DFT results

Within PW91, the (001) cobalt metal surface (Fm-3m) (3.5 Å film) (remark: doubtful: it includes the strain energy of another functional's geometry) is found to have a γ_surf of 2.42 J/m2. Experimentally, Co (Fm-3m) has a mean surface energy of 2.282 J/m² (high temperature, near melting point). Within PET-OMAD-S (machine-learned potential), the (100) surface of Ga3As2P (I-4m2) (10.0 Å film) is found to have a γ_surf of 0.71 J/m2. Within DFT-PBE, the (11-20) surface of Ag2GaSn (P-6m2) (9.7 Å film) is found to have a γ_surf of 0.32 J/m2. the (100) β-copper(I) aluminate surface (10.4 Å film) was studied in MACE-MPA-0 (machine-learned potential), where its γ_surf equals 0.81 J/m2.